Computed values

We ran RPBE on KBTe<sub>2</sub> (Cm, no. 8) (pressurized to 5 GPa) and found that its calculated energy gap is 0.00 eV.
When AgCuPdSn (F-43m) is calculated with r2SCAN+rVV10, the average volume per atom is 16.0 Å^3/atom.